| formula | symmetry | theory | density [g/cm³] | cohesive energy [eV/atom] | states at Fermi level [per eV per atom] |
|---|---|---|---|---|---|
| In₂Au₇Y₃ | I4/mmm | r2SCAN meta-GGA | 12.57 | 4.17 | 0.45 |